DFT results

Q: What does rev-vdW-DF2 give for the reaction Ti(N(CH3)2)2(C2H5)Cl* → Ti(N(CH3)2)2(C2H4)Cl* + H* on Al-terminated γ-TiAl(110) (remark: further bonds break past the saddle)?
A: The C-H distance in the transition state (breaking bond) is 1.64 Å, the magnitude of the transition state's imaginary frequency (rigid slab) is 433 cm-1, the net Bader charge on the adsorbate in the transition state is -1.53 e and the zero-point correction to the forward barrier is -0.12 eV.

Q: What does rev-vdW-DF2 give for the reaction Mo(PhEt)* → Mo(cyclo[C(CHCH3)CHCHCHCHCH])* + H* on Mo(321) (PhEt: ethylbenzene) (remark: the barrier may be too low, as DFT didn't follow the whole path)?
A: The C-H distance in the transition state (breaking bond) is 1.49 Å, the magnitude of the transition state's imaginary frequency (rigid slab) is 828 cm-1, the net Bader charge on the adsorbate in the transition state is -0.55 e and the zero-point correction to the forward barrier is -0.05 eV.

Task: estimate the rev-vdW-DF2 result for dissociation of adsorbed cyclo[CH₂CH₂CH₂CH₂CH] into cyclo[CH₂CH₂CH₂CHCH]* and H* on W(110).
Answer: C-H distance in the transition state (breaking bond) 1.52 Å, magnitude of the transition state's imaginary frequency (rigid slab) 957 cm-1, net Bader charge on the adsorbate in the transition state -0.63 e and zero-point correction to the forward barrier -0.13 eV

Q: What does rev-vdW-DF2 give for the decomposition step of surface-bound cyclic CCCH₂CHCHCHCHCH to cyclic CCCH₂CHCHCCHCH plus adsorbed H on Al/Ir-terminated IrAl(110)?
A: The C-H distance in the transition state (breaking bond) is 1.70 Å, the magnitude of the transition state's imaginary frequency (rigid slab) is 844 cm-1, the net Bader charge on the adsorbate in the transition state is -1.06 e and the zero-point correction to the forward barrier is -0.21 eV.

Q: What does rev-vdW-DF2 give for the reaction Ir(CH₂CHCH₂)₂* + O* → Ir(CH₂CHCH₂)(CH₂CHCH)* + OH* on the Ir(211) surface?
A: The C-H distance in the transition state (breaking bond) is 1.29 Å, the H-O distance in the transition state (forming bond) is 1.30 Å, the magnitude of the transition state's imaginary frequency (rigid slab) is 1283 cm-1, the net Bader charge on the adsorbate in the transition state is -0.70 e and the zero-point correction to the forward barrier is -0.11 eV.

Task: estimate the rev-vdW-DF2 result for cyclo[C(CHCH)CHCHCHCHCH]* + O* → cyclo[C(CHC)CHCHCHCHCH]* + OH* on Ru(0001).
Answer: C-H distance in the transition state (breaking bond) 1.47 Å, H-O distance in the transition state (forming bond) 1.27 Å, magnitude of the transition state's imaginary frequency (rigid slab) 1607 cm-1, net Bader charge on the adsorbate in the transition state -1.43 e and zero-point correction to the forward barrier -0.13 eV

Q: What does rev-vdW-DF2 give for Co(CH₂CHCH₂)* → Co(CH₂CHCH)* + H* on Co(0001)?
A: The C-H distance in the transition state (breaking bond) is 1.69 Å, the magnitude of the transition state's imaginary frequency (rigid slab) is 812 cm-1, the net Bader charge on the adsorbate in the transition state is -0.38 e and the zero-point correction to the forward barrier is -0.16 eV.

Task: estimate the rev-vdW-DF2 result for the surface reaction CH₃CH₂CH₂CH_ads → CH₃CH₂CH₂C_ads + H_ads on NiSi(010) terminated by both Ni and Si atoms (axis convention b < a < c).
Answer: C-H distance in the transition state (breaking bond) 1.73 Å, magnitude of the transition state's imaginary frequency (rigid slab) 919 cm-1, net Bader charge on the adsorbate in the transition state -1.40 e and zero-point correction to the forward barrier -0.13 eV

Q: What does rev-vdW-DF2 give for dissociation of adsorbed CH₃CHCHC into CH₂CHCHC* and H* on Si-terminated C54 TiSi₂(111) (remark: the surface itself rearranges)?
A: The C-H distance in the transition state (breaking bond) is 1.63 Å, the magnitude of the transition state's imaginary frequency (rigid slab) is 866 cm-1, the net Bader charge on the adsorbate in the transition state is -1.94 e and the zero-point correction to the forward barrier is -0.14 eV.

Q: What does rev-vdW-DF2 give for the reaction CH3* → CH2* + H* on Al-terminated θ-CuAl2(001) precovered with 4.1 CH3 per nm² (lateral cell area: 1.46 nm²) (remark: the surface itself rearranges)?
A: The C-H distance in the transition state (breaking bond) is 1.75 Å, the magnitude of the transition state's imaginary frequency (rigid slab) is 1071 cm-1, the net Bader charge on the adsorbate in the transition state is -1.41 e and the zero-point correction to the forward barrier is -0.17 eV.

Q: What does rev-vdW-DF2 give for CH₃CCHCCH₂(ads) → CH₃CCHCCH(ads) + H(ads) on CoSi(100) with mixed Co/Si termination?
A: The C-H distance in the transition state (breaking bond) is 1.61 Å, the magnitude of the transition state's imaginary frequency (rigid slab) is 808 cm-1, the net Bader charge on the adsorbate in the transition state is -1.95 e and the zero-point correction to the forward barrier is -0.11 eV.

Task: estimate the rev-vdW-DF2 result for dissociation of adsorbed cyclo[CH(O)CH₂CHCHCHCHCH₂CH] into cyclo[C(O)CH₂CHCHCHCHCH₂CH]* and H* on Cu(111).
Answer: C-H distance in the transition state (breaking bond) 1.38 Å, magnitude of the transition state's imaginary frequency (rigid slab) 668 cm-1, net Bader charge on the adsorbate in the transition state -0.81 e and zero-point correction to the forward barrier -0.17 eV